Relaxed structures from a DFT study of Fe on Ga's site at the Ga core of the perfect 60° dislocation in GaAs (F-43m)

They can include metastable forms and reference structures, such as a clean host or a free molecule. Learned potentials proposed many of the starting structures, and made any amorphous part.

The defect in the dipole's cell (As288FeGa287, charge -1, net moment 4 μB), relaxed in r2SCAN:
576
Lattice="18.9511 -19.7375 -0.8986 22.6495 19.7375 0.508 0 0 16.0337" pbc="T T T"
As 24.832 -0.435 -0.233
As 23.013 -3.71 0.01
Ga 18.338 -2.879 -0.003
Ga 25.32 -2.874 0.01
Ga 23.182 -6.173 0.138
As 16.102 -3.752 0.085
As 20.649 -16.862 0.214
Ga 23.027 -16.027 0.209
As 23.193 -13.559 0.237
As 25.61 -10.274 0.228
Ga 20.929 -9.453 0.222
As 20.875 -6.992 0.162
As 27.963 -6.917 0.198
Ga 16.27 -6.193 0.224
As 30.35 -3.429 0.163
Ga 16.126 -16.037 0.273
As 16.279 -13.581 0.331
Ga 25.557 -12.765 0.25
Ga 18.582 -12.742 0.269
As 18.625 -10.286 0.268
Ga 27.957 -9.434 0.264
Ga 30.308 -5.978 0.254
Ga 14.072 -9.479 0.389
As 14.014 -7.056 0.391
Ga 11.646 -3.018 0.415
As 11.14 -0.643 0.378
As 11.787 -10.285 0.516
Ga 32.93 -2.746 0.466
Ga 9.475 -6.369 0.623
As 7.163 -7.05 0.728
As 9.472 -3.986 0.745
As 40.431 -0.437 0.67
As 33.516 -0.312 0.745
Ga 35.922 0.442 0.694
As 36.467 2.869 0.845
Ga 5.169 -2.858 0.878
Ga 32.142 3.979 1.022
Ga 34.448 7.046 0.968
As 5.708 -0.441 1.075
Ga 8.132 0.332 1.068
Ga 1.198 0.439 1.052
As 8.825 2.744 1.138
As 32.133 6.367 1.07
As 29.908 3.113 1.153
As 11.319 6.007 1.248
Ga 27.567 7.072 1.244
Ga 29.816 10.28 1.168
Ga 11.361 3.456 1.265
Ga 13.655 6.934 1.322
As 13.66 9.455 1.266
As 27.525 9.493 1.26
Ga 16.005 10.286 1.343
As 16.063 12.773 1.34
Ga 25.332 13.587 1.343
Ga 25.454 3.737 1.413
As 18.409 6.154 1.405
As 25.319 6.184 1.355
Ga 20.716 6.983 1.403
As 20.672 9.444 1.375
Ga 22.976 10.28 1.353
As 23.029 12.737 1.381
Ga 18.425 13.565 1.397
As 25.503 16.039 1.422
As 14.449 -0.541 1.546
As 16.257 2.837 1.461
As 23.217 2.858 1.504
Ga 18.56 3.688 1.49
As 18.632 16.027 1.461
Ga 20.998 16.862 1.472
As 21.37 -0.441 1.747
Ga 16.679 0.389 1.667
Ga 23.629 0.418 1.729
As 28.284 -0.361 1.768
As 19.52 -3.716 2.024
Ga 21.796 -2.883 1.984
As 26.61 -3.656 2.055
Ga 14.934 -2.927 2.071
Ga 28.964 -2.778 2.098
Ga 30.282 0.9 2.062
Ga 19.539 -16.025 2.226
Ga 22.042 -12.735 2.242
As 22.096 -10.269 2.229
Ga 24.427 -9.452 2.222
As 17.422 -7.013 2.228
As 24.392 -6.977 2.157
Ga 19.7 -6.171 2.158
Ga 26.722 -6.136 2.178
As 17.204 -16.884 2.265
As 19.713 -13.565 2.265
Ga 15.184 -12.73 2.35
As 29.122 -10.314 2.289
Ga 17.485 -9.46 2.278
As 31.48 -6.88 2.296
As 15.201 -10.295 2.378
Ga 12.872 -6.264 2.413
Ga 33.862 -6.115 2.446
As 12.751 -3.851 2.398
Ga 10.641 -9.519 2.543
As 34.023 -3.632 2.507
As 10.615 -7.121 2.6
Ga 36.459 -2.865 2.572
As 36.975 -0.431 2.694
Ga 39.353 0.418 2.683
Ga 6.075 -6.209 2.757
Ga 8.46 -3.095 2.792
Ga 32.583 0.728 2.789
As 6.159 -3.777 2.857
Ga 35.468 3.788 2.868
As 35.543 6.212 2.949
As 33.176 3.087 2.99
As 9.046 -0.727 3.094
As 2.272 -0.416 3.051
Ga 4.649 0.436 3.079
As 5.208 2.863 3.109
Ga 7.656 3.621 3.138
Ga 30.998 7.118 3.098
Ga 28.768 3.902 3.174
As 7.764 6.113 3.161
As 28.721 6.31 3.233
Ga 10.143 6.895 3.231
As 30.966 9.52 3.152
As 12.672 2.708 3.308
As 24.116 9.453 3.349
Ga 12.493 10.329 3.252
Ga 26.397 10.303 3.282
As 26.428 12.739 3.33
Ga 13.151 0.238 3.429
As 26.604 2.909 3.425
Ga 14.992 3.641 3.421
As 14.882 6.127 3.351
As 21.887 6.158 3.412
Ga 17.21 6.971 3.395
Ga 24.167 7.004 3.363
As 17.182 9.447 3.356
Ga 19.512 10.266 3.38
As 19.574 12.73 3.397
Ga 21.902 13.564 3.396
Ga 24.434 16.887 3.444
As 19.771 2.857 3.519
Ga 22.047 3.702 3.493
As 22.102 16.022 3.465
As 17.903 -0.444 3.718
Ga 20.164 0.41 3.71
Ga 27.056 0.491 3.724
As 24.831 -0.435 3.777
As 23.019 -3.708 4.016
Ga 18.336 -2.879 4.004
Ga 25.328 -2.873 4.017
Ga 23.184 -6.172 4.146
As 16.1 -3.753 4.093
As 20.648 -16.862 4.222
Ga 23.027 -16.027 4.217
As 23.192 -13.559 4.245
As 25.61 -10.274 4.237
Ga 20.93 -9.453 4.23
As 20.876 -6.992 4.17
As 27.962 -6.918 4.209
Ga 16.269 -6.194 4.231
As 30.34 -3.435 4.19
Ga 16.125 -16.039 4.282
As 16.278 -13.583 4.34
Ga 25.557 -12.765 4.259
Ga 18.581 -12.743 4.277
As 18.625 -10.286 4.276
Ga 27.958 -9.436 4.275
Ga 30.308 -5.99 4.273
Ga 14.07 -9.481 4.397
As 14.013 -7.058 4.399
Ga 11.646 -3.018 4.424
As 11.14 -0.643 4.388
As 11.787 -10.289 4.524
Ga 32.884 -2.741 4.502
Ga 9.475 -6.369 4.632
As 7.163 -7.05 4.737
As 40.428 -0.437 4.679
Ga 35.915 0.44 4.71
As 9.472 -3.986 4.754
As 33.503 -0.318 4.757
Ga 5.17 -2.858 4.887
As 36.464 2.867 4.854
Ga 32.143 3.966 5.026
Ga 34.447 7.042 4.975
As 5.709 -0.441 5.085
Ga 8.133 0.331 5.076
Ga 1.197 0.439 5.061
As 8.825 2.744 5.147
As 32.134 6.357 5.076
As 29.908 3.106 5.161
Ga 29.816 10.28 5.179
Ga 11.361 3.454 5.273
As 11.319 6.005 5.256
Ga 13.656 6.929 5.332
Ga 27.567 7.07 5.256
As 13.66 9.448 5.278
As 27.525 9.492 5.271
Ga 25.454 3.737 5.425
As 18.41 6.151 5.413
As 25.318 6.183 5.364
Ga 20.716 6.982 5.412
As 20.673 9.443 5.384
Ga 16.007 10.274 5.353
Ga 22.977 10.279 5.361
As 23.03 12.736 5.391
As 16.067 12.76 5.356
Ga 18.427 13.557 5.405
Ga 25.333 13.587 5.351
As 25.505 16.039 5.432
As 16.257 2.836 5.469
As 23.217 2.858 5.513
Ga 18.56 3.687 5.498
As 18.626 16.022 5.472
Ga 20.998 16.861 5.479
As 14.449 -0.542 5.554
Ga 16.678 0.388 5.675
Ga 23.628 0.418 5.74
As 21.369 -0.441 5.755
As 28.281 -0.364 5.783
As 19.519 -3.717 6.029
Ga 21.794 -2.883 5.988
As 26.606 -3.657 6.065
Ga 14.933 -2.928 6.08
Ga 28.96 -2.781 6.134
Ga 30.278 0.897 6.083
Ga 19.537 -16.026 6.235
As 22.095 -10.27 6.237
Ga 24.425 -9.454 6.231
As 17.421 -7.014 6.235
As 24.39 -6.978 6.166
Ga 19.699 -6.172 6.165
Ga 26.72 -6.137 6.19
As 17.201 -16.886 6.274
As 19.711 -13.566 6.274
Ga 22.041 -12.736 6.25
As 29.121 -10.316 6.299
Ga 17.484 -9.461 6.286
As 31.479 -6.885 6.311
Ga 15.183 -12.732 6.359
As 15.201 -10.296 6.386
Ga 12.871 -6.265 6.421
As 12.751 -3.852 6.407
Ga 33.86 -6.122 6.458
As 34.015 -3.639 6.51
Ga 10.641 -9.522 6.551
As 10.615 -7.123 6.608
Ga 36.451 -2.868 6.584
As 36.966 -0.433 6.707
Ga 39.348 0.416 6.693
Ga 6.074 -6.208 6.766
Ga 8.461 -3.095 6.801
Ga 32.577 0.722 6.814
As 6.159 -3.777 6.866
Ga 35.467 3.785 6.88
As 33.176 3.082 6.998
As 35.542 6.21 6.958
As 9.047 -0.728 7.103
As 2.27 -0.417 7.059
Ga 4.647 0.435 7.087
As 5.207 2.862 7.117
Ga 7.655 3.62 7.146
Ga 31 7.112 7.105
Ga 28.773 3.893 7.189
As 7.763 6.112 7.169
As 28.723 6.303 7.242
Ga 10.142 6.893 7.24
As 30.967 9.514 7.159
As 12.672 2.707 7.316
Ga 12.492 10.325 7.263
Ga 26.396 10.303 7.29
As 26.427 12.739 7.339
Ga 13.151 0.237 7.437
As 26.605 2.906 7.435
Ga 14.992 3.639 7.43
As 14.882 6.124 7.361
As 21.887 6.158 7.421
Ga 17.211 6.966 7.403
Ga 24.166 7.004 7.372
As 17.184 9.441 7.365
As 24.116 9.453 7.358
Ga 19.512 10.264 7.388
As 19.574 12.729 7.408
Ga 21.902 13.563 7.404
As 19.771 2.857 7.528
Ga 22.046 3.701 7.502
As 22.098 16.021 7.474
Ga 24.431 16.887 7.452
As 17.902 -0.445 7.727
Ga 20.164 0.41 7.719
Ga 27.058 0.488 7.743
As 24.83 -0.435 7.786
As 23.009 -3.711 8.021
Ga 18.337 -2.88 8.012
Ga 25.314 -2.876 8.022
As 16.101 -3.754 8.101
As 20.646 -16.863 8.231
Ga 23.025 -16.028 8.225
As 25.608 -10.276 8.245
Ga 20.928 -9.455 8.239
As 20.873 -6.994 8.177
As 27.959 -6.922 8.218
Ga 16.269 -6.194 8.24
Ga 23.179 -6.174 8.153
As 30.336 -3.437 8.208
Ga 16.123 -16.04 8.293
As 16.277 -13.584 8.348
As 23.191 -13.561 8.254
Ga 25.555 -12.766 8.268
Ga 18.58 -12.743 8.286
As 18.624 -10.287 8.285
Ga 27.955 -9.437 8.284
Ga 30.304 -5.986 8.288
Ga 14.07 -9.482 8.405
As 14.013 -7.059 8.408
Ga 11.646 -3.019 8.432
As 11.14 -0.644 8.397
As 11.786 -10.29 8.532
Ga 32.911 -2.77 8.54
Ga 9.475 -6.369 8.64
As 7.163 -7.05 8.745
As 40.423 -0.439 8.688
Ga 35.908 0.437 8.73
As 9.472 -3.987 8.763
As 33.501 -0.328 8.776
Ga 5.169 -2.858 8.896
As 36.463 2.865 8.865
Ga 32.143 3.958 9.037
Ga 34.446 7.04 8.984
As 5.708 -0.441 9.093
Ga 8.133 0.331 9.085
Ga 1.193 0.438 9.069
As 32.134 6.351 9.085
As 8.825 2.743 9.155
As 29.913 3.085 9.173
Ga 29.816 10.279 9.185
Ga 11.361 3.454 9.282
As 11.318 6.004 9.265
Ga 13.654 6.929 9.341
Ga 27.567 7.071 9.262
As 13.659 9.448 9.289
As 27.525 9.492 9.278
Ga 25.454 3.737 9.433
As 18.409 6.153 9.424
As 25.318 6.184 9.372
Ga 20.715 6.983 9.42
As 20.672 9.443 9.394
Ga 16.006 10.272 9.36
Ga 22.976 10.28 9.37
As 23.029 12.736 9.4
As 16.066 12.752 9.364
Ga 18.422 13.56 9.413
Ga 25.332 13.587 9.36
As 25.503 16.039 9.44
As 16.257 2.836 9.478
As 23.217 2.857 9.521
Ga 18.56 3.688 9.507
As 18.616 16.024 9.487
Ga 20.988 16.86 9.487
As 14.449 -0.542 9.563
Ga 16.679 0.388 9.684
Ga 23.627 0.417 9.748
As 21.368 -0.441 9.764
As 28.286 -0.374 9.79
As 19.519 -3.717 10.039
Ga 21.795 -2.883 9.998
As 26.582 -3.664 10.062
Ga 14.934 -2.928 10.088
Ga 28.929 -2.807 10.15
Ga 30.293 0.876 10.115
Ga 19.534 -16.028 10.243
As 22.092 -10.272 10.245
Ga 24.422 -9.457 10.239
As 17.421 -7.014 10.244
As 24.383 -6.983 10.173
Ga 19.699 -6.172 10.174
Ga 26.71 -6.142 10.196
As 17.201 -16.889 10.283
As 19.71 -13.568 10.282
Ga 22.039 -12.738 10.259
As 29.121 -10.316 10.307
Ga 17.485 -9.46 10.294
As 31.482 -6.879 10.32
Ga 15.183 -12.731 10.367
As 15.201 -10.296 10.394
Ga 12.872 -6.265 10.43
As 12.752 -3.852 10.415
Ga 33.866 -6.087 10.452
Ga 10.641 -9.521 10.559
As 10.615 -7.123 10.617
As 33.982 -3.629 10.577
Ga 36.405 -2.876 10.591
As 36.961 -0.439 10.723
Ga 39.337 0.412 10.701
Ga 6.074 -6.209 10.774
Ga 8.46 -3.095 10.809
As 6.159 -3.777 10.874
Ga 32.598 0.7 10.86
Ga 35.465 3.786 10.891
As 33.177 3.075 11.009
As 35.542 6.21 10.966
As 9.045 -0.728 11.111
As 2.269 -0.417 11.066
Ga 4.646 0.435 11.095
As 5.206 2.862 11.125
Ga 30.999 7.114 11.11
Ga 7.654 3.62 11.154
Ga 28.774 3.893 11.19
As 7.762 6.112 11.178
As 28.723 6.304 11.247
Ga 10.142 6.895 11.248
As 30.967 9.516 11.166
As 12.672 2.708 11.325
Ga 12.49 10.336 11.27
Ga 26.396 10.304 11.298
As 26.427 12.74 11.347
Ga 13.152 0.238 11.446
As 26.606 2.908 11.441
Ga 14.992 3.641 11.439
As 14.882 6.126 11.37
As 21.887 6.159 11.43
Ga 17.21 6.972 11.414
Ga 24.166 7.005 11.38
As 17.18 9.448 11.378
As 24.115 9.454 11.366
Ga 19.509 10.268 11.397
As 19.57 12.732 11.416
Ga 21.898 13.564 11.413
As 19.771 2.858 11.537
Ga 22.046 3.702 11.51
As 22.095 16.022 11.481
Ga 24.428 16.887 11.459
As 17.903 -0.445 11.736
Ga 20.164 0.41 11.728
Ga 27.06 0.489 11.74
As 24.832 -0.435 11.793
As 23.012 -3.71 12.033
Ga 18.338 -2.879 12.022
Ga 25.319 -2.877 12.031
As 16.102 -3.753 12.11
As 20.646 -16.864 12.239
Ga 23.024 -16.029 12.234
Ga 20.929 -9.453 12.247
As 20.874 -6.993 12.187
As 27.95 -6.93 12.222
Ga 16.269 -6.194 12.249
Ga 23.181 -6.174 12.163
As 30.31 -3.435 12.178
Ga 16.129 -16.034 12.301
As 23.19 -13.562 12.262
Ga 25.553 -12.768 12.276
Ga 18.582 -12.741 12.294
As 18.625 -10.285 12.293
As 25.605 -10.28 12.253
Ga 27.949 -9.44 12.291
Ga 30.279 -5.965 12.277
As 16.281 -13.579 12.357
Ga 14.071 -9.48 12.414
As 14.014 -7.058 12.416
Ga 11.646 -3.019 12.44
As 11.14 -0.644 12.404
As 11.787 -10.288 12.54
Fe 32.779 -2.709 12.508
Ga 9.476 -6.369 12.648
As 40.425 -0.439 12.694
Ga 35.897 0.462 12.737
As 7.163 -7.05 12.753
As 9.472 -3.986 12.771
As 33.551 -0.354 12.812
Ga 5.168 -2.858 12.903
As 36.473 2.877 12.875
Ga 32.144 3.968 13.041
Ga 34.447 7.043 12.992
As 5.707 -0.441 13.101
Ga 8.132 0.332 13.093
Ga 1.192 0.438 13.076
As 32.134 6.358 13.091
As 8.825 2.744 13.164
As 29.911 3.099 13.177
Ga 29.816 10.28 13.193
Ga 11.361 3.456 13.29
As 11.319 6.007 13.273
Ga 13.655 6.934 13.349
Ga 27.568 7.071 13.268
As 13.66 9.454 13.295
As 27.525 9.492 13.285
Ga 25.455 3.738 13.438
As 18.409 6.154 13.432
As 25.319 6.184 13.38
Ga 20.715 6.984 13.429
As 20.671 9.445 13.402
Ga 16.004 10.29 13.372
Ga 22.975 10.281 13.378
As 23.028 12.737 13.407
As 16.059 12.773 13.373
Ga 18.417 13.566 13.422
Ga 25.331 13.587 13.368
As 25.503 16.039 13.447
As 16.257 2.837 13.487
As 23.217 2.858 13.529
Ga 18.56 3.689 13.515
As 18.612 16.028 13.487
Ga 20.982 16.86 13.493
As 14.449 -0.541 13.571
Ga 16.679 0.388 13.692
As 21.369 -0.441 13.773
As 28.292 -0.364 13.791
Ga 23.628 0.417 13.754
As 19.52 -3.716 14.048
Ga 21.796 -2.883 14.008
As 26.591 -3.66 14.084
Ga 14.934 -2.928 14.097
Ga 28.942 -2.795 14.111
Ga 30.303 0.885 14.097
Ga 24.423 -9.455 14.247
As 24.387 -6.98 14.183
Ga 19.7 -6.171 14.183
Ga 26.715 -6.139 14.202
As 17.206 -16.886 14.29
Ga 19.538 -16.026 14.252
As 19.712 -13.566 14.291
Ga 22.041 -12.736 14.267
As 22.093 -10.271 14.254
As 29.124 -10.311 14.313
Ga 17.486 -9.459 14.303
As 17.422 -7.012 14.253
As 31.482 -6.864 14.311
Ga 15.186 -12.727 14.376
As 15.202 -10.292 14.403
Ga 12.872 -6.264 14.438
As 12.752 -3.851 14.423
Ga 33.861 -6.062 14.468
As 34.013 -3.582 14.47
Ga 10.641 -9.52 14.568
As 10.615 -7.122 14.625
Ga 36.429 -2.871 14.607
As 36.979 -0.435 14.715
Ga 39.348 0.415 14.709
Ga 6.074 -6.208 14.782
Ga 8.46 -3.095 14.817
Ga 32.617 0.746 14.804
As 6.158 -3.777 14.882
Ga 35.469 3.796 14.897
As 33.176 3.106 15.024
As 35.545 6.218 14.976
As 9.045 -0.727 15.119
As 2.27 -0.416 15.074
Ga 4.647 0.435 15.103
As 5.207 2.863 15.134
Ga 30.999 7.115 15.119
Ga 7.655 3.622 15.163
Ga 28.771 3.898 15.194
As 7.764 6.114 15.186
As 30.967 9.517 15.175
As 12.672 2.709 15.333
As 28.722 6.307 15.256
Ga 10.143 6.898 15.256
Ga 12.492 10.346 15.274
Ga 26.397 10.304 15.306
As 26.606 2.908 15.449
Ga 14.993 3.642 15.447
As 14.882 6.128 15.377
As 21.887 6.159 15.437
Ga 17.21 6.973 15.421
Ga 24.167 7.005 15.388
As 17.181 9.449 15.383
As 24.116 9.454 15.374
Ga 19.51 10.269 15.406
As 19.571 12.733 15.422
As 26.427 12.74 15.355
Ga 21.899 13.565 15.421
Ga 13.152 0.239 15.455
As 19.771 2.858 15.545
Ga 22.046 3.702 15.517
As 22.095 16.023 15.486
Ga 24.429 16.887 15.467
As 17.903 -0.444 15.744
Ga 20.164 0.411 15.736
Ga 27.059 0.489 15.74
